Simulation summary

| Compound | Case | Theory | Remark | C 1s binding energy (referenced to the Fermi level, calibrated to one measured line) [eV] |
|---|---|---|---|---|
| pristine ruthenium (0001) substrate | C atom (bonded to H and 2 C, and to 3 Ru of the surface; one of 2 alike) of intact adsorbed NiCp2, adsorbate coverage of 0.99 per nm² | RPBE ΔSCF on r2SCAN+rVV10 geometries | its lab check passed, but had no case like this; partly dissociated, with a bond stretched by over 18% | 284.64 |